Simulation summary

- (010)-oriented monoclinic YScFe₂CGe₂ surface in Cm, no. 8, slab thickness = 3.9 Å: PBEsol mean distance to the nearest neighbour 2.074 Å, distance between the film's outermost nuclei 3.031 Å, shortest distance between two atoms 1.726 Å
- tetragonal Co₂CuSi₂ in P4/mbm, no. 127, silicon-site tin, 1 out of 12: AM05 density of states within about 0.4 eV of the Fermi level 0.364 states/eV per atom
- (110)-oriented monoclinic Pd₂Au₂Ag₃ surface in C2/m, no. 12, slab thickness = 3.7 Å: r²SCAN (remark: doubtful) density of states within about 0.2 eV of the Fermi level 0.500 states/eV per atom
- (101̄1)-oriented trigonal Ti₂V₄W₃ surface in P3̄m1, no. 164, slab thickness = 10.2 Å: HSEsol net magnetic moment 0.75 μB/atom
- monoclinic Mg₃Ga₂SnO₈ in Cm, no. 8, magnesium-site copper (site 1 of 3), 1 out of 6: r2SCAN+D3(BJ) net spin moment of the cell 1 μB, largest spin moment on one atom 0.708 μB
- Au4In2SnSb in I4/mmm, Bi substituting for Sn, 1 in 4: r2SCAN+SOC density of states within about 0.4 eV of the Fermi level 0.405 states/eV per atom
- monoclinic ordered HfSnS₂.₅Se₁.₅ in Pm, no. 6, neutral tin antisite on the sulfur site (site 2 of 5), 24-atom simulation cell, with respect to the elemental phases: r²SCAN (remark: doubtful: it includes the strain energy of another functional's geometry) formation energy 4.24 eV
- theta-TaN in P-6m2, Lu substituting for Ta, 1 in 18: r2SCAN+rVV10 substitution energy 1.06 eV
- tetragonal Cd₃SnSe₄ in I4̄2m, no. 121: HSE06 volume 31.2 Å³/atom
- monoclinic Ga₅AlP₂As₄ in Cm, no. 8: PBEsol mean electron effective mass 0.07 m_e
- monoclinic MnTe₂S₆ in C2/m, no. 12, nanosheet, 1 monolayer: HSE06 calculated band gap 0.21 eV
- triclinic ordered MoVS₂.₅Se₁.₅ in P1, no. 1: OFR2 density of states within about 0.4 eV of the Fermi level 0.563 states/eV per atom
- trigonal Hf₃TaAl₂C₂ in P3m1, no. 156, neutral missing hafnium atom (site 1 of 3), supercell of 32 atoms: TASK density of states within about 0.4 eV of the Fermi level 0.283 states/eV per atom
- rhombohedral La₂CoAlO₆ in R3̄, no. 148: DD-r2SCANH (remark: doubtful: the cells may be in different spin or electronic states, so their differences needn't come from the stated change) calculated widest gap near the Fermi level 4.436 eV
- Be4CdZn3Te8 in P3m1: HSE06 formation energy -0.49 eV/atom
- NaCl-type indium monoarsenide, neutral missing indium atom, supercell of 32 atoms: r2SCAN+SOC density of states within about 0.4 eV of the Fermi level 0.526 states/eV per atom